Calculated properties

compound  symmetry  case  theory  remark  principal ¹⁷⁷Hf hyperfine value (smallest in size) [MHz]  principal ¹⁷⁷Hf hyperfine value (middle in size) [MHz]  principal ¹⁷⁷Hf hyperfine value (largest in size) [MHz]
baddeleyite-type hafnium(IV) oxide  -  vanadium substituting for Hf, charge -2, spin 3/2, about C1 symmetry, nucleus: Hf with 7 O at 2.01 to 2.27 Å, 3.11 Å from the atom with the most spin  hybrid DFT (HSE06)  hardly checked against measurements for such a metal; the isotropic part lacks core polarization  3.37  3.49  3.71
alpha-Al2O3  R-3c  Hf on Al's site next to La on Al's site, charge +2, spin 1/2, about C1 symmetry, nucleus: Hf with 6 O at 1.99 to 2.08 Å, part of the defect, 5.39 Å from the atom with the most spin  hybrid DFT (HSE06)  the isotropic part lacks core polarization  -0.24  -0.29  -0.31
ordered Hf0.5Zr0.5O2  Pc, no. 7  Si–N defect pair (Si_{Hf}–N_{O}), polar orthorhombic phase, Hf and Zr in alternate (001) planes, charge +2, spin 1/2, on the O site with 2 Hf and 2 Zr at a mean 2.19 Å, about C1 symmetry, nucleus: Hf with 7 O at 2.09 to 2.24 Å, 3.5 Å from the atom with the most spin  hybrid DFT (HSE06)  the isotropic part lacks core polarization  -4.22  -4.58  -5.41